Simulation summary

[r2SCAN+U] Al2V3O6 (space group Fddd, orthorhombic): largest local moment = 2.13 μB, spontaneous magnetization = 0.00 T, magnetic energy difference ΔE = E_other − E_FM (lowest-energy other order) = -304 meV per magnetic atom
[r2SCAN] Mn5C2 (space group C2/c, monoclinic): largest local moment = 3.01 μB, spontaneous magnetization = 0.20 T, absolute DOS spin polarization at E_F = 13 %, magnetic energy difference ΔE = E_other − E_FM (lowest-energy other order) = -97 meV per magnetic atom
[r2SCAN] modified-fluorite ruthenium oxide: largest local moment = 0.57 μB, spontaneous magnetization = 0.00 T, absolute DOS spin polarization at E_F = 0.00 %, magnetic energy difference ΔE = E_other − E_FM (lowest-energy other order) = -6 meV per magnetic atom
[r2SCAN] Mn5Ge3C (space group P63/mcm, hexagonal): largest local moment = 2.78 μB, spontaneous magnetization = 1.38 T, absolute DOS spin polarization at E_F = 4 %, magnetic energy difference ΔE = E_other − E_FM (lowest-energy other order) = 10 meV per magnetic atom